First-principles data

## LiCo6Ge6 (P6/mmm)
r²SCAN results
N_3d(E<sub>F</sub>) of Co in states/(eV·Co atom): 0.55
N_4s(E<sub>F</sub>) of Ge in states/(eV·Ge atom): 0.019
N_4p(E<sub>F</sub>) of Ge in states/(eV·Ge atom): 0.17

## Ca<sub>4</sub>SnAs (calcium tin arsenide) (P4/mmm, No. 123)
r²SCAN results
N_3d(E<sub>F</sub>) of Ca in states/(eV·Ca atom): 0.30
N_5s(E<sub>F</sub>) of Sn in states/(eV·Sn atom): 0.011
N_5p(E<sub>F</sub>) of Sn in states/(eV·Sn atom): 0.046
N_4s(E<sub>F</sub>) of As in states/(eV·As atom): 0.008
N_4p(E<sub>F</sub>) of As in states/(eV·As atom): 0.029

## intermetallic Sc<sub>3</sub>MnCo<sub>2</sub> (P4/mmm, No. 123)
r²SCAN results
N_3d(E<sub>F</sub>) of Sc in states/(eV·Sc atom): 0.38
N_3d(E<sub>F</sub>) of Mn in states/(eV·Mn atom): 0.26
N_3d(E<sub>F</sub>) of Co in states/(eV·Co atom): 0.17

## BiW<sub>4</sub>O<sub>12</sub> (bismuth tungsten oxide) (Fmmm, No. 69)
r2SCAN+U results
N_6s(E<sub>F</sub>) of Bi in states/(eV·Bi atom): 0.00
N_6p(E<sub>F</sub>) of Bi in states/(eV·Bi atom): 0.006
N_5d(E<sub>F</sub>) of W in states/(eV·W atom): 0.38
N_2p(E<sub>F</sub>) of O in states/(eV·O atom): 0.024